First-principles data

transition-state theory on rev-vdW-DF2//r²SCAN+rVV10 run on Ru(0001) (clean surface), reaction [C4H10O3P]* + HfI4 → I* + [C4H10O3P]HfI3* at a full inhibitor layer of butylphosphonic acid (bound by BuPO3H2 → PC4H10O3* + ½ H2; 5.7 per nm²), less one molecule per cell,, 1.57 nm² cell, gas at 10 Pa (remark: not checked against measurements; from a constrained structure, not a true saddle; includes a rearrangement of the surface; the reference layer relaxed to a lower form; the top may be a constrained point on the way into the layer; with estimated vibrations) finished: Arrhenius activation energy Ea with the adsorbed state as initial state, T = 250 °C = 1.51 eV, log10 of the first-order rate constant for reaction of the adsorbed species, in s⁻¹, at 250 °C = -1.1, log10 of the reactive uptake coefficient at 250 °C = -15.6
transition-state theory on HSE06-D3(BJ)//r²SCAN+rVV10 run on methylated a-SiO₂ slab modeling SiOCH, bearing 2.8 Si-CH₃ groups and 1.4 OH groups per nm², reaction C5H9O2* + H2 → tBuCOOH + H* at a full inhibitor layer of pivalic acid (bound by tBuCOOH + OH* → C5H9O2* + H2O; 0.7 per nm²), 1.45 nm² cell, gas at 10 Pa (remark: r2SCAN+rVV10 missed its lab check on layers' densities and losses; one patch of a glass that a learned potential made; the slab may have a lower form) finished: Arrhenius activation energy Ea with the adsorbed state as initial state, T = 250 °C = 1.76 eV, log10 of the first-order rate constant for reaction of the adsorbed species, in s⁻¹, at 250 °C = -7.9, log10 kr (reverse reaction, kr in s⁻¹) at 250 °C = 3.6, log10 of the reactive uptake coefficient at 250 °C = -19.6
transition-state theory on r²SCAN+rVV10 run on amorphous Si₃N₄ with 4.3 NH₂ and 4.3 NH per 100 Å² of surface, reaction N-H* + HfCp(NMe2)3 → N-Hf(C5H5)(NMe2)2* + HNMe2 (HfCp(NMe2)3 = (cyclopentadienyl)tris(dimethylamido)hafnium) at a full inhibitor layer of CF3COOH (bound by CF3COOH + NH2* → C2O2F3* + NH3; 3.4 per nm²), 1.16 nm² cell, gas at 10 Pa (remark: not checked against measurements; from a constrained structure, not a true saddle; its edge-sharing tetrahedra may be unusually reactive; one patch of a glass that a learned potential made; the slab has a lower form; with estimated vibrations) finished: Arrhenius activation energy Ea with the adsorbed state as initial state, T = 250 °C = 2.42 eV, log10 of the prefactor of the reaction from the adsorbed state in s⁻¹ at 250 °C = 11.0, log10 of the first-order rate constant for reaction of the adsorbed species, in s⁻¹, at 250 °C = -12.3, log10 of the reactive uptake coefficient at 250 °C = -24.4
transition-state theory on rev-vdW-DF2//r²SCAN+rVV10 run on a-TiO₂ with a surface OH coverage of 4.1 per nm², reaction O-H* + Mo(cht)(CO)3 → O-Mo(CO)3(cht·H)* (Mo(cht)(CO)3 = tricarbonyl(cycloheptatriene)molybdenum), 1.46 nm² cell, gas at 10 Pa (remark: this method missed its lab check on sticking probabilities; one patch of a glass that a learned potential made) finished: Arrhenius activation energy Ea with the adsorbed state as initial state, T = 250 °C = 0.60 eV, log10 of the first-order rate constant for reaction of the adsorbed species, in s⁻¹, at 250 °C = 6.1, log10 kr (reverse reaction, kr in s⁻¹) at 250 °C = 8.1, log10 of forward reaction events per site per second at 250 °C, disregarding the reverse reaction = -0.8
transition-state theory on r²SCAN+rVV10 run on W(110) (clean surface), reaction Mo(CO)6 → Mo(CO)5* + CO* at a full inhibitor layer of 3-hexyne (bound by hexyne → C6H9* + ½ H2; 3.4 per nm²), 1.48 nm² cell, gas at 10 Pa (remark: not checked against measurements; a structure isn't fully relaxed; from a constrained structure, not a true saddle; with estimated vibrations) finished: Arrhenius activation energy Ea with the adsorbed state as initial state, T = 250 °C = 1.93 eV, log10 of the prefactor of the reaction from the adsorbed state in s⁻¹ at 250 °C = 10.0, log10 of the first-order rate constant for reaction of the adsorbed species, in s⁻¹, at 250 °C = -8.6, log10 of forward reaction events per site per second at 250 °C, disregarding the reverse reaction = -17.3
transition-state theory on r²SCAN+rVV10 run on a-Al₂O₃ with a surface OH coverage of 7.2 per nm², reaction [C5H7O2]* + Mo(CO)6 → [C5H7O2]Mo(CO)5* + CO at a full inhibitor layer of acetylacetone (enol) (bound by Hacac + OH* → C5H7O2* + H2O; 3.6 per nm²), 1.11 nm² cell, gas at 10 Pa (remark: not checked against measurements; one patch of a glass that a learned potential made; the slab has a lower form; with estimated vibrations) finished: Arrhenius activation energy Ea with the adsorbed state as initial state, T = 250 °C = 1.25 eV, log10 of the prefactor of the reaction from the adsorbed state in s⁻¹ at 250 °C = 12.9, log10 of the first-order rate constant for reaction of the adsorbed species, in s⁻¹, at 250 °C = 0.9, log10 kr (reverse reaction, kr in s⁻¹) at 250 °C = 9.2, log10 of the reactive uptake coefficient at 250 °C = -12.0
transition-state theory on r²SCAN+rVV10 run on bare Cu(111), reaction Hf(NEtMe)4 → C12H31HfN4* + H* (by C-H scission; Hf(NEtMe)4 = tetrakis(ethylmethylamido)hafnium) at a full inhibitor layer of acetic acid (bound by AcOH → C2H3O2* + ½ H2; 6.7 per nm²), less one molecule per cell,, 1.48 nm² cell, gas at 10 Pa (remark: not checked against measurements; an unconfirmed saddle; the inhibitors move aside, over an unknown barrier; with estimated vibrations) finished: Arrhenius activation energy Ea with the adsorbed state as initial state, T = 250 °C = 1.22 eV, log10 of the prefactor of the reaction from the adsorbed state in s⁻¹ at 250 °C = 12.4, log10 of the first-order rate constant for reaction of the adsorbed species, in s⁻¹, at 250 °C = 0.7, log10 of the reactive uptake coefficient at 250 °C = -13.3
transition-state theory on ωB97M-V//r²SCAN+rVV10 run on a-HfO₂ with a surface OH coverage of 6.7 per nm², reaction O-H* + HfCp(NMe2)3 → O-Hf(C5H5)(NMe2)2* + HNMe2 (HfCp(NMe2)3 = (cyclopentadienyl)tris(dimethylamido)hafnium) at a full inhibitor layer of acetylacetone (enol) (bound by Hacac + OH* → C5H7O2* + H2O; 3.3 per nm²), less one molecule per cell,, 1.19 nm² cell, gas at 10 Pa (remark: not checked against measurements; a surface atom is drawn up, over an unknown barrier; an unconfirmed saddle; one patch of a glass that a learned potential made; with estimated vibrations) finished: Arrhenius activation energy Ea with the adsorbed state as initial state, T = 250 °C = 1.58 eV, log10 of the first-order rate constant for reaction of the adsorbed species, in s⁻¹, at 250 °C = -4.6, log10 kr (reverse reaction, kr in s⁻¹) at 250 °C = 9.8, log10 of the reactive uptake coefficient at 250 °C = -16.8
transition-state theory on rev-vdW-DF2//r²SCAN+rVV10 run on bare TiN(100) slab, reaction RuCp2 → C10H9Ru* + H* (by C-H scission, on the surface's metal atoms; RuCp2 = bis(cyclopentadienyl)ruthenium) at a full inhibitor layer of butanethiol (bound by BuSH → C4H9S* + ½ H2; 5.6 per nm²), 1.78 nm² cell, gas at 10 Pa (remark: not checked against measurements; from a constrained structure, not a true saddle; the inhibitors move aside, over an unknown barrier; the reference layer relaxed to a lower form; with estimated vibrations) finished: Arrhenius activation energy Ea with the adsorbed state as initial state, T = 250 °C = 5.91 eV, log10 of the first-order rate constant for reaction of the adsorbed species, in s⁻¹, at 250 °C = -44.2, log10 of the reactive uptake coefficient at 250 °C = -57.8